formula; symmetry; case; functional; remark; enthalpy of formation [eV/atom]
YbMgGe; Pnma; -; SevenNet-l3i5 (machine-learned potential); -; -0.60
Co7Ni; Fm-3m; -; HSE06; -; -0.17
CaNbBi2O8; Cmmm; -; r²SCAN+D3(BJ); -; -1.96
YPt2GaGe; P4/nmm; -; r²SCAN+SOC; doubtful: it includes the strain energy of another functional's geometry; -1.00
BeZnS2; Pna21; -; HSE06; -; -1.07
Ge3Cl8; P21/c; -; BEEF-vdW; doubtful: it includes the strain energy of another functional's geometry; -0.82
NbSn2S6; R-3; sheet, 1 layer; SevenNet-0 (machine-learned potential); doubtful: it includes the strain energy of another functional's geometry; -0.59
Fe5CoPt4; Pmmm; -; PET-OMat-S (machine-learned potential); -; -0.17